| crystal | theory | remark | log10 of the reaction efficiency k/k_coll at 100 °C in the high-pressure limit | log10 of the reaction efficiency k/k_coll at 200 °C in the high-pressure limit | log10 of the reaction efficiency k/k_coll at 300 °C in the high-pressure limit | log10 of the reaction efficiency k/k_coll at 400 °C in the high-pressure limit |
|---|---|---|---|---|---|---|
| the gas-phase protolysis WClF5 + HCl → WCl2F4 + HF | transition-state theory with Eckart tunneling on ωB97M-V//ωB97X-D3(BJ) | this method missed its lab check on rates | -18.7 | -15.6 | -13.5 | -12.1 |